crystal & symmetry & case & functional & result \\
\hline
Sc$_{2}$PtPdGa$_{4}$ & - & (010)-oriented film, about 8 Å thick (on the ordered crystal's own axes) & DFT (r2SCAN) & electronic DOS in a window of about ±0.2 eV centered on the Fermi energy 0.471 states/eV per atom \\
B2 IrAl & Pm-3m & Pt substituting for Al, 1 in 16 & DFT (PBEsol) & electronic DOS in a window of about ±0.4 eV centered on the Fermi energy 0.270 states/eV per atom \\